Computed values

Ba3 Ni2 Sb4 in C2/m was studied in r²SCAN+rVV10, where its Drude plasma frequency equals 2.73 eV, its Fermi velocity vF (rms) equals 4.28 ×10⁵ m/s, its resistivity–mean free path product (ρλ) equals 29.5 ×10⁻¹⁶ Ω m², its minimum plasma frequency equals 1.10 eV, its maximum plasma energy ħω_p equals 3.86 eV and its ρ0λ along the best axis equals 14.8 ×10⁻¹⁶ Ω m².
Al1 As1 Ga1 P1 in R3m was studied in r2SCAN, where its effective mass of electrons in the (001) plane equals 0.33 m_e and its electron effective mass me* along the c direction equals 0.23 m_e.